Calculated properties

DFT-LDA predicts that Sb at the Te position (Sb_Te) (next to 3 Sc) in Sc2Ge2Te5 (P-3m1) (1/20 substitution) (remark: doubtful: it includes the strain energy of another functional's geometry) has a substitution energy of 1.88 eV.